Computed values

According to r2SCAN ΔSCF, a Zn atom (neighbours O at 1.90, 1.91 and 1.93 Å; nearest metal Zn at 2.97 Å; 2.21 Å from the defect) at an O vacancy (charge +2; the missing O was bonded to 3 In and 1 Zn; nearest metals In at 2.2 Å, Zn at 2.2 Å, In at 2.5 Å, In at 2.5 Å and Zn at 3.2 Å) in amorphous ternary oxide containing indium and zinc in a mole ratio of 1 to 2 (remark: not checked against measurements; a learned potential made the glass; includes a lasting rearrangement of the glass; without the cell's charged background, about 0.2 eV higher per unit of positive charge) has a Zn 2p XPS binding energy shift vs. the mean over Zn atoms in the defect-free film of 0.68 eV.
According to HSE06 on r2SCAN geometries, an O atom (bonded to 3 Ga; 2.56 Å from the defect) at an O vacancy with one H 2.2 Å away (charge -1; as H on metal; the missing O was bonded to 2 Ga and 1 Zn; the metals nearest to the vacant site are Ga at 1.6 Å, Ga at 1.7 Å, Zn at 2.4 Å, Ga at 3.0 Å and Ga at 3.1 Å) in amorphous Ga-Zn oxide (Ga:Zn = 5:1) (remark: such values missed their lab check; a learned potential made the glass; metals trap two of the electrons) has a C_Q(¹⁷O) of 4.89 MHz.
At the binary-encounter-Bethe (BEB) theory on G0W0 levels//ωB97X-D3(BJ) level, gaseous BMe2(O2CH) (name: (formato)dimethylborane) (remark: not checked against measurements) shows an electron-impact ionisation rate coefficient for Maxwellian electrons at kT = 2 eV of 1.4e-16 m³/s, an electron-impact ionisation rate coefficient for Maxwellian electrons at kT = 3 eV of 1.6e-15 m³/s, an electron-impact ionisation rate coefficient for Maxwellian electrons at kT = 5 eV of 1.3e-14 m³/s and an electron-impact ionisation rate coefficient for Maxwellian electrons at kT = 10 eV of 7.9e-14 m³/s.
At the r2SCAN+rVV10 level, the etch step *Ga + *NH + HCl(g) + H2O(g) → *Ga-Cl + *NH-H + H2O(g) (HCl splitting its H-Cl bond over Ga and NH, with H2O as the proton's relay) on GaN(101̄0) with each surface Ga terminated by one F and each surface N by one H (simulation box with 0.99 nm² in-plane area) (remark: the product has a lower form) shows an E_HOMO of the reacted slab (E_vac = 0, any gas product removed) of -8.24 eV, a vacuum-referenced energy of the slab's lowest unoccupied state after reaction and desorption of any volatile product of -5.35 eV and a change in outward dipole moment per cell after the reaction step and removal of any gaseous product, relative to the surface before the step of -0.09 e Å.
According to r2SCAN, an O atom (bonded to 2 Ga and 1 Zn; 3.89 Å from the defect) at an O vacancy with one H 3.4 Å away (charge +1; as H on metal; the missing O was bonded to 2 Ga and 1 Zn; the metals nearest to the vacant site are Ga at 1.7 Å, Ga at 2.0 Å, Zn at 2.1 Å, Ga at 3.3 Å and Zn at 3.4 Å) in amorphous ternary oxide containing gallium and zinc in a mole ratio of 2 to 1 (remark: not checked against measurements; a learned potential made the glass; without the cell's charged background, about 0.2 eV higher per unit of positive charge; with the core hole its sign may differ) has an O 1s BE shift (initial state only) vs. mean O BE of the defect-free film of 0.00 eV and an initial-state O 1s core-level binding energy shift relative to the same atom in the defect-free structure of 0.51 eV.
According to harmonic transition-state theory on rev-vdW-DF2, the reaction Rh(EtCp)(cod)* → Rh(cod)* + (EtCp)* on Rh(111) precovered with 1.3 (EtCp) per nm² (1.57 nm² cell, cod: 1,5-cyclooctadiene) (remark: this method missed its lab check on clean surfaces' barriers; the path may rise further; any barrier to entering the layer is left out; only an estimate, as no saddle converged; may be too fast, as any rise to the separated fragments isn't counted) has a log10 of the reactive uptake coefficient at 300 °C, excluding site blocking by the layer of -1.9.
According to r2SCAN+rVV10, HfO₂:(La,F) in the polar Pca2₁ phase, 12.5% cation-site La and 6.25% anion-site F (σ = 0, Hf₂₈La₄O₆₀F₄ SQS (one configuration), monodomain, direction 1 = longest axis, direction 3 = +P defined from the fluorite structure) (remark: not checked against measurements) has a second-order elastic constant C44 of 83 GPa, a second-order elastic constant C55 of 84 GPa and a second-order elastic constant C66 of 107 GPa.
At the harmonic transition-state theory on rev-vdW-DF2 level, the reaction SiH(CH3)3* → Si(CH3)3* + H* on Ir(111) precovered with 2.5 Me-amd per nm² (1.61 nm² cell, Me-amd: N,N'-dimethylacetamidinate) (remark: this method missed its lab check on clean surfaces' barriers; the path may rise further; only an estimate, as no saddle converged; may be too fast, as any rise to the separated fragments isn't counted) shows a log10 k_fwd (s⁻¹) at 200 °C of 11.9, a log10 k_fwd (s⁻¹) at 300 °C of 12.0, a log10 k_fwd (s⁻¹) at 400 °C of 12.1 and a log10 of the reactive uptake coefficient at 300 °C, excluding site blocking by the layer of -0.2.
According to CCSD(T)//ωB97X-D3(BJ), the gas-phase ion-pair formation e⁻ + AsMe2(OiPr) → AsMe(OiPr)⁺ + CH3⁻ + e⁻ (remark: not checked against measurements) has a minimum energy thermochemically required for the reaction at 0 K of 9.77 eV.
According to ωB97M-V/SMD//B3LYP-D4, the aqueous cleavage of the Si-N bond of SiF3-NHSiF3 (a cluster model of silicon nitride) by OH⁻ (3 further explicit waters, etchant at 1 mol/L, associative path) (remark: this method missed its lab check) has an electronic energy of the pre-reaction complex with respect to the separated reactants of -110.3 kJ/mol, an electronic energy of the first saddle point (Si–O bond making with 2 H transfers) relative to the separated-reactant asymptote of -65.2 kJ/mol, an electronic energy of formation of the first intermediate (adduct) from the isolated reactants of -184.2 kJ/mol, an electronic energy of TS2 (Si–O bond formation) relative to separated reactants of -147.1 kJ/mol, a ΔE_elec of INT2 (adduct) vs. separated reactants of -151.9 kJ/mol and a third-transition-state electronic energy relative to separated reactants, Si-N scission with 2 H transfers of -103.4 kJ/mol.
At the r2SCAN ΔSCF level, the (Ta_W–N_S) defect complex in 2H-tungsten disulfide (2H polytype, at the measured lattice, charge 0, atom: Ta with 1 N at 2.03 Å and 5 S at 2.45 to 2.48 Å, part of the defect) (remark: such values missed their lab check, which had only other elements; the frozen core may make Ta's shifts 10 to 20% too large) shows a Ta 4f core-level shift with respect to Ta_W in the -1 charge state of 0.43 eV, an initial-state Ta 4f binding-energy shift with respect to the Ta_W defect with charge -1 of 0.48 eV and a final-state relaxation contribution to the Ta 4f BE shift (reference: Ta on the W sublattice at charge -1) of -0.05 eV.
According to r2SCAN on HSE06 geometries, the (V_Al–Hf_Al) defect complex in α-alumina in R3̄c (charge +1, spin 3/2, about C1 symmetry, nucleus: O with 4 Al at 1.88 to 2.05 Å, 5.12 Å from the atom with the most spin) (remark: the ground state is unsure; in a test radical the isotropic part was over 25% off the all-electron value) has a ¹⁷O isotropic hyperfine coupling constant of -13.1 MHz and an electron–nuclear dipolar coupling constant T for ¹⁷O (A∥ = A_iso + 2T) of -11.9 MHz.
According to HSE06, Pd on Ge's site in rutile GeO2 in P42/mnm (in its lowest form at each charge) (remark: not checked against measurements) has a ΔE_f (q = 0) at a hydrostatic volume change ΔV/V_0 = -1.5% of 80 meV, a ΔE_f (q = 0) at a hydrostatic volume change ΔV/V_0 = +1.5% of -75 meV, a change in defect formation energy at -2% biaxial strain in the (001) plane for charge state 0 of 83 meV, a change in defect formation energy at +2% biaxial strain in the (001) plane for charge state 0 of -30 meV, a change in defect formation energy at -1% strain under uniaxial stress along [100], charge state 0 of 6 meV and a change in defect formation energy at +1% strain under uniaxial stress along [100], charge state 0 of -9 meV.
According to LAK on r2SCAN geometries, an O atom (bonded to 1 Ga and 3 Zn at 1.78 to 2.10 Å) in amorphous ternary oxide containing gallium and zinc in a mole ratio of 1 to 1 (pristine structure from quench run 6) (remark: such values missed their lab check; a learned potential made the glass) has a C_Q(¹⁷O) of -2.29 MHz.
According to HSE06-D3(BJ)//r2SCAN+rVV10, the etch reaction CuCl(s) + Hacac(g) → Cu(acac)(g) + HCl(g) of bulk CuCl in F-43m (remark: only r2SCAN+rVV10 has a lab check's verdict) has an overall reaction energy per atom removed of 2.88 eV.
According to r2SCAN+rVV10, the ligand transfer F* + TiCl4 → Cl* + TiFCl3, which hands Cl to a top Hf atom (originally bonded to 5 F and 3 O; already with 2 Cl in place of as many F; already 2.8 Å from its original site) on F-covered monoclinic HfO₂(1̄11), 18.3 F atoms/nm² (periodic surface cell, 1.31 nm² in area) (remark: not checked against measurements; includes a rearrangement after desorption; the starting surface has a lower form; the surface is metastable, as it has a lower form) has a product desorption energy of -0.15 eV.
At the PBEsol ΔSCF on r2SCAN+rVV10 geometries level, a Ta atom (bonded to 5 N, and to As of the surface) of intact adsorbed Ta(NMe2)5 on clean (110) surface of GaAs (θ = 0.74 nm⁻²) (remark: not checked against measurements; less sure for a transition metal in a compound) shows a ΔE_B(Ta 4f7/2) relative to Ta bonded to 5 N in gas-phase PDMAT of 0.25 eV.
According to RPBE//r2SCAN+rVV10, the removal of one surface atom as GeCl4(g) on Ge(110) bearing one H per top Ge atom, following adsorption of 4.4 HCl per nm² (periodic surface cell, 1.36 nm² in area) (remark: not checked against measurements; a rebuilt layer, which a real surface needn't reach; an upper bound) has a ΔE_rem (minimum over sites found, any ligands supplied by the surface) of 0.71 eV.
According to HSE06 on r2SCAN geometries, a Zn atom (bonded to 3 O; to 4 O without the defect; 3.63 Å from the defect) at interstitial H (charge -1; as a hydroxyl; nearest metals Zn at 2.5 Å, Zn at 2.6 Å, Ga at 2.7 Å, Zn at 2.7 Å and Ga at 2.7 Å) in amorphous ternary oxide containing gallium and zinc in a mole ratio of 1 to 2 (remark: such values missed their lab check; a learned potential made the glass; metals trap two of the electrons, and in HSE06 such forms are almost never as stable as charge +1; includes a lasting rearrangement of the glass; the sign means little, as η is near 1) has a QCC C_Q for Zn-67 of 40.0 MHz.
At the RPBE at r2SCAN's lattice level, the (N_P–Be_In) defect complex in indium phosphide (charge +2, Cs symmetry, local vibrational mode: the 2nd highest of 9 found about its light atoms) shows an ω_harm (64-site cell, 1 k-point) of 768 cm^-1.
At the r2SCAN level, hexagonal palladium silicide in P6̄2m (Fe₂P-type, (0001)[1̄21̄0] shear, other stress components relaxed) shows a deformation energy (1.4% strain in shear) of 0.9 meV atom⁻¹, a deformation energy (3.5% strain in shear) of 5.6 meV atom⁻¹, a deformation energy (7% strain in shear) of 21.8 meV atom⁻¹, a deformation energy (10.5% strain in shear) of 46.3 meV atom⁻¹, a deformation energy (12.2% strain in shear) of 60.5 meV atom⁻¹ and a deformation energy (14% strain in shear) of 75.4 meV atom⁻¹.
According to HSE06, C on Si's site with added H near the interface of nitrided SiO2 on the polar faces of 4H-SiC (depth 0.7 Å into 4H-SiC measured from interface 1, the (0001) Si face of 4H-SiC facing nitrided SiO₂) (remark: one site in one model; the passivant doesn't stay bonded at the defect; its depth differs with its charge; not checked against measurements) has a dissociation energy for release of a free H atom, defect charge q = +2 in both initial and final states of 3.55 eV.
At the r2SCAN+rVV10 on rescaled rev-vdW-DF2 geometries level, O out-diffusion at the N-terminated ε-TaN(101̄1) surface (1.2 O atoms/nm², from the lowest-energy site at a depth of 2.15–4.3 Å to the lowest-energy site within 2.15 Å below the surface) (remark: not checked against measurements; the saddle leads to a state with a displaced host atom; not the effective barrier, as the route passes a lower minimum that would trap the atom) shows an energy of the saddle point relative to the starting site, without zero-point energy of 1.56 eV.
At the r2SCAN level, a Ga atom (neighbours O at 1.79, 1.81 and 1.86 Å; H at 1.71 Å; nearest metal Zn at 3.05 Å; 1.71 Å from the defect) at an O vacancy holding one H (charge +1; as H on metal; the missing O was bonded to 1 In, 1 Ga and 1 Zn; nearest metals Ga at 1.9 Å, In at 2.1 Å, Zn at 2.2 Å, Ga at 3.5 Å and Zn at 3.6 Å) in amorphous 1:4:1 indium-gallium-zinc oxide (remark: not checked against measurements; a learned potential made the glass; without the cell's charged background, about 0.2 eV higher per unit of positive charge; with the core hole its sign may differ) shows a Ga 1s BE shift (initial state only) vs. mean Ga BE of the defect-free film of 0.28 eV and an initial-state Ga 1s core-level binding energy shift relative to the same atom in the defect-free structure of 0.81 eV.
At the ωB97M-V//ωB97X-D3(BJ) level, the gas-phase dissociation Co(MeCp)(chd) → Co(chd) + MeCp (chd: 1,3-cyclohexadiene) (remark: not checked against measurements; the double hybrid and the other functionals disagree; a ground state's spin is unsure) shows a bond dissociation energy at 0 K of 4.18 eV.
According to r2SCAN with HSE06 band edges, In_Zn in orthorhombic MgO₂Zn in Pmc2₁ (atomically ordered alloy, each species in equilibrium with its pure elemental phase) (remark: not checked against measurements) has an E_form (E_F at midgap) of -0.37 eV and a stable charge state q at midgap E_F of 1 e.
According to DD-r2SCAN, F on O's site next to interstitial F in InGaZnO4 in P2/m (with its cations ordered, on the O site with 2 Ga + 2 Zn neighbours at a mean 1.99 Å, net spin 2 μB at charge +2 and 1 μB at charge +1, in a metastable form at charge +1) has a double donor level (2+/+) above E_v of 0.77 eV and a double donor level (2+/+) below E_c of 3.31 eV.
According to r2SCAN, cubic ruthenium monosilicide in Pm3̄m (constant hydrostatic P = 8 GPa, tension ∥ [100], other σ_ij relaxed, σ and ε referenced to the state under P alone) has a true stress at 1% elongation of 5.05 GPa, a true stress at 2.5% elongation of 12.0 GPa, a true stress at 5% elongation of 22.3 GPa, a true stress at 7.5% elongation of 28.7 GPa and a true stress at 8.8% elongation of 30.7 GPa.
According to r2SCAN, tetragonal niobium trialuminide in I4/mmm (D0₂₂, (110)[11̄0] shear, other stress components relaxed) has a relative volume change at 1.4% shear strain of 0.0 %, a relative volume change at 3.5% shear strain of 0.0 %, a relative volume change at 7% shear strain of 0.1 %, a relative volume change at 10.5% shear strain of 0.3 %, a relative volume change at 14% shear strain of 0.5 % and a relative volume change at 17.5% shear strain of 0.8 %.
At the LAK on r2SCAN geometries level, an O atom (bonded to 2 Ga and 1 Zn; 2.01 Å from the defect) at interstitial H (charge +1; as a hydroxyl; nearest metals Zn at 2.3 Å, Ga at 2.6 Å, In at 2.6 Å, In at 2.7 Å and Ga at 2.9 Å) in amorphous 2:3:1 indium-gallium-zinc oxide (remark: such values missed their lab check; a learned potential made the glass) shows a C_Q(¹⁷O) of -4.52 MHz.
At the HSE06-D3(BJ)//r2SCAN+rVV10 with a ωB97M-V cluster correction level, the etch step Cl2(g) → Cl (on the site's neighbour Si) + Cl (on the site's own Si), with the surface's Si-Si parted (the first reaction of Cl2 near the Si-Si back bond of (*O)(*Si)(*SiCl)SiCl; O inserted in one of its back bonds) on Si(100)-(2×1), with one Cl on each dimer atom (1.18 nm² cell) (remark: r2SCAN+rVV10 missed its lab check on barriers; another bond may react more easily) shows an activation energy from the adsorbed state of 1.01 eV, a barrier height relative to the separated reactants of 0.83 eV, an E_a (reverse) of 3.30 eV and a ΔE‡_overall (maximum of E_j − E_i with state j after state i) of 1.01 eV.
At the r2SCAN level, an O atom (bonded to 2 In and 2 Zn; 2.79 Å from the defect) at an O vacancy with one H 3.7 Å away (charge +1; as H on metal; the missing O was bonded to 3 In and 2 Zn; the metals nearest to the vacant site are Zn at 2.2 Å, In at 2.2 Å, In at 2.3 Å, In at 2.5 Å and Zn at 2.5 Å) in amorphous In-Ga-Zn oxide (In:Ga:Zn = 2:1:3) (remark: such values missed their lab check; a learned potential made the glass) shows a C_Q(¹⁷O) of -3.27 MHz and an electric-field-gradient (EFG) asymmetry η of 0.84.